Computed values

Q: What does B3LYP-D4/C-PCM give for the second transition state in the aqueous oxidation of the Si-Si bond of SiF3-Si(SiH3)2GeH3 (a cluster model of SiGe) by peracetic acid (3 further explicit waters, etchant at 1 mol/L, multistep oxidation; at this point: Si-O forms, Si-Si breaks, O-O breaks and H transfer)?
A: The r(Si–Si_leaving) is 2.419 Å and the imaginary-mode frequency νi (magnitude) is 417 cm⁻¹.

Q: What does B3LYP-D4/C-PCM give for the second intermediate formed when F⁻ cleaves the Si-Si bond of SiH₂(SiH₃)-SiH₃ (cluster model of silicon) in water (2 further explicit waters, etchant at 1 mol/L, associative path; at this point: with the bond broken and a new group on the center)?
A: The r(Si–Si_leaving) is 4.190 Å, the new Si–F bond length is 1.673 Å and the ∠(new ligand–central atom–leaving group) is 97 °.

Task: estimate the B3LYP-D4/C-PCM result for the first-formed intermediate of Si-Si bond scission in SiF₃-SiH₂F (cluster model of silicon) by HF₂⁻ in aqueous solution (3 further explicit waters, etchant at 1 mol/L, associative path; at this point: adduct).
Answer: r(Si–Si_leaving) 2.340 Å, new Si–O bond length 1.670 Å and ∠(new ligand–central atom–leaving group) 123 °

Q: What does B3LYP-D4/C-PCM give for the second transition state in the aqueous oxidation of the Si-Si bond of Si(SiH3)3-SiH3 (a cluster model of silicon) by H2O2 with F⁻ (3 further explicit waters, etchant at 1 mol/L, its parts already together, multistep oxidation; at this point: 2 Si-O bonds form, O-O breaks and H transfer)?
A: The r(Si–Si_leaving) is 3.341 Å, the imaginary-mode frequency νi (magnitude) is 497 cm⁻¹, the incipient Si–O bond length is 2.682 Å and the attack angle relative to the bond to the leaving group is 73 °.

Task: estimate the B3LYP-D4/C-PCM result for the fourth transition state in the aqueous cleavage of the Si-Si bond of SiF3-SiH2SiH3 (a cluster model of silicon) by OH⁻ (3 further explicit waters, etchant at 1 mol/L, associative path; at this point: 2 H transfers).
Answer: r(Si–Si_leaving) 4.215 Å and imaginary-mode frequency νi (magnitude) 419 cm⁻¹